Simulation summary

We ran rev-vdW-DF2 on Al substituting for Ge in Sn2GeSi2 [C2/m] (1 in 6) (remark: doubtful: it includes the strain energy of another functional's geometry) and found that its ΔE_sub is 0.26 eV.

We ran r²SCAN on Ni4Ru [Immm] and found that its a is 2.523 angstrom, its lattice parameter b is 3.542 angstrom, its c lattice constant is 12.43 angstrom, its density ρ is 10.04 g/cm3, its mean nearest-neighbour distance is 2.456 angstrom and its shortest interatomic distance is 2.446 angstrom.

When the neutral gold vacancy in AuNi3La2As4 [P-4m2] (supercell size: 40 atoms) is calculated with r²SCAN, the avg. 1NN radial relaxation around the defect (+ outward, − inward) is -0.161 angstrom and the maximum host-atom displacement is 0.163 angstrom.

When Au4W [I4/m] is calculated with MACE-MPA-0 (machine-learned potential), the C44 is 56.03 GPa, the frequency of the highest optical mode at Γ in the computed cell is 146.1 cm^-1, the Hill-averaged Poisson ratio is 0.389, the polycrystalline longitudinal sound velocity is 3.516 km/s, the transverse acoustic velocity v_T in polycrystalline form is 1.498 km/s and the Debye temperature (elastic) is 195.5 K.

When Ir2Zr12TeSe3 [P-6] is calculated with GGA-PBEsol, the theoretical energy gap is 0.00 eV.

We ran GGA-PBEsol on a (111) surface slab of MoW (approximately 7 Å thick, with Nb on the outermost W sites) and found that its mean nearest-neighbour distance is 2.620 angstrom, its distance between the outermost atomic planes is 6.121 angstrom and its d_NN between a substituted site and the rest of the film is 2.634 angstrom.

When a barium-on-potassium substitution in PbMgKCs [Ama2] (sublattice concentration 1/8) is calculated with GGA-PBEsol, the mean density of states in a window of roughly ±0.4 eV centred on E_F is 0.278 states/eV per atom.

We ran r²SCAN on a tellurium-on-antimony substitution (site 4 of 4) in Al3In5As4Sb4 [R3m] (sublattice concentration 1/12) and found that its a is 4.386 angstrom, its c lattice constant is 85.85 angstrom, its ⟨d_NN⟩ (dopant site, 4-fold coordination) is 2.825 angstrom and its volume change per atom is 0.743 %.

We ran r²SCAN on Co substituting for Cu in ScAgCuIn [F-43m] (1 in 8) and found that its mean density of states in a window of roughly ±0.4 eV centred on E_F is 0.374 states/eV per atom, its spin polarization near the Fermi level is -1.02 % and its largest local spin magnetic moment μ_spin is 1.798 μB.

We ran WC on Si6CSn5 [C2] (remark: doubtful: it includes the strain energy of another functional's geometry) and found that its E_f is 0.25 eV atom⁻¹.

When O substituting for F (site 1 of 2) in In2ZrF6 [C2/m] (1 in 18) is calculated with DFT-LDA, the total spin moment per cell is 0.999 μB and the largest local spin magnetic moment μ_spin is 0.463 μB.

We ran GGA-PBEsol on the ZnHgBe2Se4 (010) surface [Cm] (3.9 Å thin film) and found that its γ_surf is 0.24 J/m².

We ran HSE on CaSn2S3 [I4/mmm] and found that its theoretical energy gap is 0.55 eV.

When ZnHgC4N4Se4 [P1] is calculated with GGA-PBEsol (remark: doubtful: it relaxed to a cell whose proportions differ from the given one's by over 8%), the theoretical largest eigenvalue gap in the neighborhood of the Fermi level is 2.384 eV and the theoretical energy gap between occupied and unoccupied states is 2.384 eV.

We ran PBEsol+SOC on a sulfur-on-bromine substitution (next to 2 Be) in BeCsBr3 [Cmc21] (sublattice concentration 1/18) and found that its total spin moment per cell is 0.995 μB, its largest local spin magnetic moment μ_spin is 0.433 μB and its maximum absolute m_orb over all atomic sites is 0.009 μB.

When Hg substituting for Al (site 2 of 2) in GaAl3N4 [P-4m2] (1 in 24) is calculated with r2SCAN+D3(BJ) (remark: doubtful: it includes the strain energy of another functional's geometry), the ΔE_sub is 7.55 eV.

When the neutral cadmium vacancy (next to 2 Se and 2 Te) in Zn2Cd2SeTe3 [Pm] (pure-element reservoirs, 32-atom supercell) is calculated with SevenNet-0 (machine-learned potential), the formation enthalpy is 1.71 eV.

We ran DFT-LDA on a sheet of In3Ga3S2Te4 [Cm] (3 layers) and found that its harmonic mean of the directional hole effective masses is 1.582 mₑ.

When Sb2ScAlO6 [R3m] is calculated with GGA-PBEsol, the compression modulus is 99 GPa.

We ran HSE on the Ag5Au3 (100) surface [I-4m2] (6.1 Å thin film) and found that its mean density of states in a window of roughly ±0.2 eV centred on E_F is 0.299 states/eV per atom.

We ran WC on Al5Co4Ta [P4/mmm] and found that its theoretical energy gap is 0.00 eV.

We ran MACE-MPA-0 (machine-learned potential) on the In5Sr (100) surface [Cmmm] (7.0 Å thin film) and found that its γ_surf is 0.43 J/m².

When a (001) surface slab of AlW (~12 Å thick ({100} of the parent cubic lattice), outermost Al replaced by Si) is calculated with GGA-PBEsol, the mean nearest-neighbour distance is 2.628 angstrom, the distance between the outermost atomic planes is 9.760 angstrom and the d_NN between a substituted site and the rest of the film is 2.566 angstrom.

When a neutral germanium antisite on the silicon site (site 2 of 5) in GeSi7 [Pmma] (32-atom supercell, Si-rich conditions) is calculated with GGA-PBEsol, the formation enthalpy is -0.04 eV.

When the BaTeSe (100) surface [Imm2] (8.7 Å thin film) is calculated with r²SCAN, the theoretical energy gap is 0.00 eV.

When Tl3AlAu4Ti4 [P-43m] is calculated with HISS, the harmonic mean of the directional hole effective masses is 0.949 mₑ, the modulus of rigidity (Hill average) is 44.01 GPa, the aggregate Young's modulus Y (VRH) is 118.3 GPa, the frequency of the highest optical mode at Γ in the computed cell is 307.9 cm^-1, the excess enthalpy over a mechanical mixture of F-43m TiAuAl and F-43m TiAuTl is -6.404 meV atom⁻¹ and the Hill-averaged Poisson ratio is 0.344.

When the GaHf2C (11-20) surface [R-3m] (9.8 Å thin film) is calculated with vdW-DF2, the theoretical energy gap is 0.00 eV.

When the (010) surface of LaIrIn2 [Cmcm] (15.3 Å film) is calculated with GGA-PBEsol, the theoretical energy gap is 0.00 eV.

We ran r2SCAN+SOC on Ir substituting for Co (site 2 of 3) in Ti2Co3Ni4Al5 [P4mm] (8.33% Ir) and found that its mean density of states in a window of roughly ±0.4 eV centred on E_F is 0.647 states/eV per atom.

When Ni14MoGe [P4/mmm] is calculated with r²SCAN, the mean density of states in a window of roughly ±0.4 eV centred on E_F is 1.011 states/eV per atom and the largest local spin magnetic moment μ_spin is 0.900 μB.

When a titanium-on-cadmium substitution in wurtz-stannite CdCu2SiS4 (sublattice concentration 1/4) is calculated with r²SCAN, the total spin moment per cell is 2 μB and the largest local spin magnetic moment μ_spin is 1.507 μB.

When the (110) surface of IrCoGe2 [P4/mmm] (6.2 Å film) is calculated with GGA-PBEsol, the γ_surf is 0.97 J/m².